DFT results

At the GW (G0W0 from r2SCAN) level, K$_{6}$OSe$_{2}$ (Cmce, #64) (start: r²SCAN) shows a theoretical band gap E$_{g}$ of 2.85 eV.
According to r2SCAN, Ga$_{3}$ScO$_{3}$ (C2/m, #12) has a mean atomic volume of 14.3 Å³/atom.
According to HSE06, OsTi$_{2}$O$_{6}$ (P2$_{1}$/c, #14) has an average altermagnetic splitting ⟨ΔE⟩ from HSE06 of 0.099 eV.
According to r2SCAN+U+rVV10, Y2MgSnO6 (P21/c) (no spin) has a theoretical band gap E$_{g}$ of 3.86 eV.